Calculated properties

benitoite-type BaO9Si4
functional: rigid-ion Morse (force field)
G_VRH: 51.87 GPa
isotropic Young's modulus in the Voigt–Reuss–Hill (VRH) scheme: 136.8 GPa
elastic modulus C11: 205.6 GPa
elastic modulus C12: 64.90 GPa
elastic modulus C13: 81.79 GPa
elastic modulus C33: 281.5 GPa

CoK5O2Se (P4/mmm)
functional: DFT-PBEsol
G_VRH: 12.88 GPa
isotropic Young's modulus in the Voigt–Reuss–Hill (VRH) scheme: 33.16 GPa
elastic modulus C11: 48.57 GPa
elastic modulus C12: 7.98 GPa
elastic modulus C13: 14.94 GPa
elastic modulus C33: 65.34 GPa